First-principles data

According to r2SCAN shifted to the HSE06 gap, PmP3O9 in Cc (remark: 4f levels left out) has an onset of direct absorption at 1 per μm of 8.18 eV, a calculated onset above band gap of 0.66 eV, an onset of direct absorption at 10 per μm of 8.32 eV, a direct absorption at 589 nm of 0.00 per μm and an efficiency of an ideal solar cell 0.5 μm thick by direct absorption of 0.0 %.
At the r2SCAN shifted to the HSE06 gap+SOC level, ordered Ba0.5Ca0.5PbCl4 in Pmmm shows an onset of direct absorption at 1 per μm of 4.32 eV, a calculated onset above band gap of 0.56 eV, an onset of direct absorption at 10 per μm of 4.51 eV, a direct absorption at 589 nm of 0.00 per μm and an efficiency of an ideal solar cell 0.5 μm thick by direct absorption of 0.0 %.
According to r2SCAN shifted to the HSE06 gap, Ga2Ba4O7 in P2_1/c has an onset of direct absorption at 1 per μm of 5.14 eV, a calculated onset above band gap of 0.09 eV, an onset of direct absorption at 10 per μm of 5.96 eV, a direct absorption at 589 nm of 0.00 per μm and an efficiency of an ideal solar cell 0.5 μm thick by direct absorption of 0.0 %.
According to r2SCAN+rVV10 shifted to the HSE06 gap, C6H10Ba2O12S2 in P2_1/m has an onset of direct absorption at 1 per μm of 4.81 eV, a calculated onset above band gap of 0.03 eV, an onset of direct absorption at 10 per μm of 4.82 eV, a direct absorption at 589 nm of 0.00 per μm and an efficiency of an ideal solar cell 0.5 μm thick by direct absorption of 0.0 %.
At the r2SCAN+U+rVV10 shifted to the HSE06 gap level, FeLi2I4 in P-42m shows an onset of direct absorption at 1 per μm of 3.51 eV, a calculated onset above band gap of 0.14 eV, an onset of direct absorption at 10 per μm of 3.82 eV, a direct absorption at 589 nm of 0.00 per μm and an efficiency of an ideal solar cell 0.5 μm thick by direct absorption of 1.2 %.
According to r2SCAN shifted to the HSE06 gap, NbAg3Cl2F6 in C2/m has an onset of direct absorption at 1 per μm of 3.63 eV, a calculated onset above band gap of 0.13 eV, an onset of direct absorption at 10 per μm of 3.77 eV, a direct absorption at 589 nm of 0.00 per μm and an efficiency of an ideal solar cell 0.5 μm thick by direct absorption of 0.8 %.
According to r2SCAN+rVV10 shifted to the HSE06 gap, C2H4N4O2S2 in P2_1/c has an onset of direct absorption at 1 per μm of 4.30 eV, a calculated onset above band gap of 0.05 eV, an onset of direct absorption at 10 per μm of 4.34 eV, a direct absorption at 589 nm of 0.00 per μm and an efficiency of an ideal solar cell 0.5 μm thick by direct absorption of 0.0 %.
At the r2SCAN shifted to the HSE06 gap level, Li6NClF2 in C2/m shows an onset of direct absorption at 1 per μm of 3.12 eV, a calculated onset above band gap of 0.07 eV, an onset of direct absorption at 10 per μm of 4.00 eV, a direct absorption at 589 nm of 0.00 per μm and an efficiency of an ideal solar cell 0.5 μm thick by direct absorption of 3.3 %.